Computed values

amorphous indium gallium oxide with an atomic In:Ga ratio of 2:1, In atom (bonded to 6 O at 2.00 to 2.46 Å), pristine, quenched model 2 / r²SCAN with semicore states (remark: such values missed their lab check, which had only other elements; a learned potential made the glass) / quadrupole coupling constant C_Q of ¹¹⁵In -323 MHz
gaseous YCp2, name: bis(cyclopentadienyl)yttrium / ωB97M-V//ωB97X-D3(BJ) (remark: spin-contaminated) / energy of the relaxed anion relative to the anion at the neutral geometry -0.09 eV
gas-phase reaction Al(CH2CHCH2)Cl2 → Al(CH2CHCH)Cl + HCl / PBE0-D3(BJ) / abs(ν_imag) at the TS 266 cm^-1 / r(C···H) of the scissile bond in the transition structure 1.825 Å / r(Al···Cl) of the scissile bond in the transition structure 2.535 Å / chlorine-hydrogen distance in the activated complex (bond being formed) 1.372 Å
amorphous indium zinc oxide with an atomic In:Zn ratio of 1:1, In atom (bonded to 6 O; 3.42 Å from the defect) at an O vacancy (charge 0; the missing O was bonded to 2 In and 1 Zn; nearest metals Zn at 1.7 Å, In at 1.7 Å, In at 2.1 Å, In at 3.2 Å and In at 3.4 Å) / HSE06 on r²SCAN geometries (remark: such values missed their lab check, which had only other elements; a learned potential made the glass) / quadrupole coupling constant C_Q of ¹¹⁵In 187 MHz
two-atom system of uncharged Co and In in free space, lowest electronic state found, relative to the separated-atom limit / scalar-relativistic MP2 (remark: not checked against measurements) / interaction energy at a separation of 2.2 Å -0.958 eV
hexagonal PtBa [P63/mmc, no. 194], relaxed using the r2SCAN functional / r²SCAN + spin-orbit coupling + Boltzmann transport with a constant mean free path (remark: the same calculation in r2SCAN missed its lab check; a component's sign depends on the scattering that is assumed) / weak-field ordinary Hall coefficient at 295 K with the magnetic field along the a axis -8.51 ×10⁻¹⁰ m³/C / weak-field ordinary Hall constant at 295 K for a c-axis field (positive if hole-like) 16.1 ×10⁻¹⁰ m³/C / 295 K ordinary Hall coeff. (low field, avg. over directions, − for electrons, + for holes) -0.300 ×10⁻¹⁰ m³/C
CsCl-type AlRu, tin atom occupying an aluminum lattice site / DFT-PBEsol (remark: not checked against measurements) / triply degenerate eigenvalue of the elastic dipole tensor (> 0 for dilatation of the crystal) 8.7 eV
amorphous In-Ga-Zn oxide (In:Ga:Zn = 1:1:2), O atom (bonded to 1 In and 3 Zn; 3.03 Å from the defect) at an O vacancy holding one H (charge +1; as H on metal; the missing O was bonded to 1 In, 1 Ga and 2 Zn; nearest metals Zn at 1.9 Å, Ga at 1.9 Å, In at 2.2 Å, Zn at 2.4 Å and In at 3.4 Å) / LAK on r²SCAN geometries (remark: such values missed their lab check; a learned potential made the glass) / NQCC C_Q for ¹⁷O 4.15 MHz
gas-phase ion-pair formation e⁻ + GaCl2(OMe) → GaCl2⁻ + OCH3⁺ (rearranged) + e⁻ / PBE0-D3(BJ)//ωB97X-D3(BJ) (remark: not checked against measurements) / thermodynamic energy threshold E_thr at 0 K 7.80 eV
β-Si3N4 (0001) facet functionalized with NH2 at 6.0/nm² and NH at 6.0/nm², surface N atom (bonded to 2 H and Si, and to Hf of the adsorbate; donating 2 H bonds to N; level with the adsorbate-free surface's top heavy atom) beside intact adsorbed HfI4, adsorbed at an areal density of 0.67/nm² / HSE06 ΔSCF on r²SCAN+rVV10 geometries (remark: its lab check passed, but had no case like this) / N 1s BE (vs. E_vac of the adsorbate-free surface, one-point calibration to experiment) 403.02 eV / N 1s binding energy shift relative to the substrate peak 2.59 eV
tetragonal ZnHf2 [I4/mmm, no. 139], relaxed using the r2SCAN functional / r²SCAN + Boltzmann transport with a constant mean free path (remark: this method missed its lab check) / effective carrier density derived from the magnitude of the averaged Hall coefficient at 295 K 2.37 ×10²² cm⁻³ / ratio of Hall mobility to mean free path (in nm) at 295 K 2.07 cm²/(V s)
adsorbate-free Pt(111), one impact of a neutral 6.8 eV Xe atom, impact at 30° to the surface normal on a slab at 0 K, incoming line at perpendicular distances of 2.00 and 1.15 Å from two uppermost Pt atoms, depth positive below the highest host atom and negative above / r²SCAN molecular dynamics (remark: one trajectory, not a mean) / projectile kinetic energy at 1.3 fs 6.85 eV / projectile kinetic energy at 24 fs 6.91 eV / projectile kinetic energy at 44.4 fs 6.92 eV / projectile kinetic energy at 64.9 fs 6.64 eV / projectile kinetic energy at 86.4 fs 5.32 eV / projectile kinetic energy at 118.7 fs 1.86 eV